Computed values

BaPbF6 in R-3 by mBEEF (remark: doubtful) -> harmonic mean of the directional hole effective masses 3.954 m_0
Cr3Au5 in Cmmm, Mo substituting for Cr (next to 8 Au and 4 Cr), 1 out of 12 by MACE-MPA-0 (machine-learned potential) (remark: not the ground state) -> substitution energy 0.51 eV
YSc2Ni3 in P4/mmm, (110) surface, 6.8 Å film by hybrid DFT (HSE06) (remark: doubtful: it includes the strain energy of another functional's geometry) -> surface energy σ 1.26 J/m^2
scheelite-type YVO4 in I41/a, neutral Y-on-V antisite, 24-atom cell by DFT-PBEsol -> net spin magnetic moment per cell 2 Bohr magnetons, maximum spin magnetic moment on a single atom 0.427 Bohr magnetons
TiPt in P4/mmm by DFT-PBEsol -> DOS near E_F (about ±0.4 eV) 0.965 states/eV per atom
NiAu5Cu6(010) in Cmmm, 11.7 Å slab by DFT-PBEsol (remark: doubtful) -> DOS near E_F (about ±0.2 eV) 0.290 states/eV per atom
Ca2N in R-3m, P substituting for N, 1 out of 16 by optB86b-vdW -> DOS near E_F (about ±0.4 eV) 0.319 states/eV per atom
BaCrNiAs2 in I-4m2, neutral Cr-on-Ni antisite defect, 25-atom cell, chemical potentials of the pure elements by DFT-PBEsol (remark: doubtful) -> defect formation energy 0.85 eV
PdCo2Ge2(100) in P4/mbm, 6.8 Å slab by DFT (LDA) -> calculated energy gap 0.00 eV
CaMgAg5(100) in I-4m2, 7.1 Å slab by DFT (r2SCAN) -> surface energy σ 1.00 J/m^2
ordered Sr0.5Ca0.5Ag2Al2 in Imma by BEEF-vdW (remark: doubtful: it includes the strain energy of another functional's geometry) -> ΔH_f -0.19 eV/atom
AgGa2Al5 in C2/m by r²SCAN+SOC -> DOS near E_F (about ±0.4 eV) 0.321 states/eV per atom